{"formula": "diamond (111) face with all top-layer carbon atoms singly terminated by hydrogen", "case": "band of the antisymmetric Hf-Cl stretch of Cl bonded to Hf (2 modes per cell) at the reacting site after the step C-H* + HfCl4 → C-HfCl3* + HCl, A_cell = 0.9 nm²", "xc": "rev-vdW-DF2", "remark": "not checked against measurements; the product may have lower forms", "absolute IR intensity A per cell (E-field perpendicular to the surface) [km/mol]": 0.3}
{"formula": "bare W(110)", "case": "HfCl4 adsorbed on a full inhibitor layer of methanethiol (bound by MeSH → CH3S* + ½ H2; 8.1 per nm²), 1.48 nm² cell", "xc": "r²SCAN+rVV10", "smallest separation between an Hf atom of the molecule and an C atom of an inhibitor [angstrom]": 3.60, "Δz of the precursor's Hf from the undisturbed layer's top heavy atom, positive above it [angstrom]": 3.5, "sum of the Bader net atomic charges over the adsorbed molecule [e]": -0.08}